gaseous MoCl4(thf)2, name: tetrachlorobis(tetrahydrofuran)molybdenum
functional: G0W0@ωB97X-D3(BJ)//ωB97X-D3(BJ)
remark: not checked against measurements
BE of occupied level 31 (levels counted from the highest, degeneracies grouped): 18.3 eV
BE of occupied level 32 (levels counted from the highest, degeneracies grouped): 20.6 eV
BE of occupied level 33 (levels counted from the highest, degeneracies grouped): 20.7 eV
BE of occupied level 34 (levels counted from the highest, degeneracies grouped): 23.1 eV
BE of occupied level 35 (levels counted from the highest, degeneracies grouped): 23.1 eV
BE of occupied level 36 (levels counted from the highest, degeneracies grouped): 23.6 eV